Computed values

1. HfMnAs (Pnma): r²SCAN electrons per atom (filled shells, Hf 5d) 3.3, band centre from the Fermi level (filled shells, Hf 5d) -2.98 eV, electrons per atom (filled shells, Mn 3d) 5.8, band centre from the Fermi level (filled shells, Mn 3d) -2.39 eV, electrons per atom (filled shells, As 4s) 1.5, band centre from the Fermi level (filled shells, As 4s) -12.77 eV
2. Y3GeOS (P21/m): r²SCAN volume 22.5 Å³ per atom